| crystal | space group | system | method | net magnetic moment μ [μ_B/atom] | measured |
|---|---|---|---|---|---|
| L21 Co2MnGe | - | - | WC | 1.25 | saturation moment per atom = 1.27 μB (low temperature compared to Tc, SQUID magnetometry) |
| CoSrAsO6 | P312, #149 | (11-20) surface, 9.7 Å film | PBEsol | 0.22 | - |